A Ga atom (bonded to 4 O; 3.04 Å from the defect) at an O vacancy (charge 0; the missing O was bonded to 3 Ga; nearest metals Ga at 1.6 Å, Ga at 1.7 Å, Ga at 2.1 Å, Zn at 2.8 Å and Ga at 3.0 Å) in amorphous Ga-Zn oxide (Ga:Zn = 5:1) was studied in LAK on r2SCAN geometries (remark: such values missed their lab check; a learned potential made the glass), where its ⁷¹Ga NMR quadrupolar coupling parameter C_Q equals 17.4 MHz. A Ga atom (bonded to 5 O at 1.81 to 2.03 Å) in a-InGaO (In:Ga = 1:2) (pristine, quenched model 8) was studied in r2SCAN with semicore states (remark: such values missed their lab check; a learned potential made the glass), where its ⁷¹Ga NMR quadrupolar coupling parameter C_Q equals -26.2 MHz. A Ga atom (bonded to 5 O at 1.87 to 2.18 Å) in amorphous In-Ga oxide (In:Ga = 1:5) (defect-free, quenched sample 4) was studied in LAK on r2SCAN geometries (remark: such values missed their lab check; a learned potential made the glass), where its ⁷¹Ga NMR quadrupolar coupling parameter C_Q equals -18.5 MHz. Within r2SCAN with semicore states, a Ga atom (bonded to 4 O at 1.82 to 1.88 Å) (the 3rd highest in coupling of 3 such) in amorphous In-Ga-Zn-O (In:Ga:Zn = 1:4:1) (pristine, quenched model 3) (remark: such values missed their lab check; a learned potential made the glass) is found to have a ⁷¹Ga NMR quadrupolar coupling parameter C_Q of 12.7 MHz. Within LAK on r2SCAN geometries, a Ga atom (bonded to 4 O; 3.84 Å from the defect) at interstitial H (charge -1; as H on metal; nearest metals Zn at 1.6 Å, Zn at 1.8 Å, Ga at 2.9 Å, Zn at 3.2 Å and Zn at 3.3 Å) in a-GaZnO (Ga:Zn = 1:1) (remark: such values missed their lab check; a learned potential made the glass; usually not the lowest form at this charge) is found to have a ⁷¹Ga NMR quadrupolar coupling parameter C_Q of -24.7 MHz. A Ga atom (bonded to 4 O; 3.03 Å from the defect) at interstitial H (charge +1; as a hydroxyl; nearest metals Ga at 2.4 Å, Zn at 2.5 Å, Ga at 2.6 Å, Ga at 3.0 Å and Ga at 3.1 Å) in a-GaZnO (Ga:Zn = 2:1) was studied in HSE06 on r2SCAN geometries (remark: such values missed their lab check; a learned potential made the glass; the sign means little, as η is near 1), where its ⁷¹Ga NMR quadrupolar coupling parameter C_Q equals 13.1 MHz. Within r2SCAN, a Ga atom (bonded to 4 O; 3.99 Å from the defect) at interstitial H (charge +1; as a hydroxyl; nearest metals Ga at 2.3 Å, Ga at 2.6 Å, Ga at 2.7 Å, Ga at 2.7 Å and Ga at 2.9 Å) in Ga₂O₃ in the amorphous state (remark: such values missed their lab check; a learned potential made the glass) is found to have a ⁷¹Ga NMR quadrupolar coupling parameter C_Q of 7.6 MHz and an EFG tensor asymmetry of 0.87. Within HSE06 on r2SCAN geometries, a Ga atom (bonded to 4 O; 3.29 Å from the defect) at interstitial H (charge -1; as H on metal; nearest metals In at 1.7 Å, Zn at 2.7 Å, Zn at 2.9 Å, Ga at 3.3 Å and Ga at 3.8 Å) in amorphous In-Ga-Zn-O (In:Ga:Zn = 2:3:1) (remark: such values missed their lab check; a learned potential made the glass; usually not the lowest form at this charge; includes a lasting rearrangement of the glass) is found to have a ⁷¹Ga NMR quadrupolar coupling parameter C_Q of 8.8 MHz.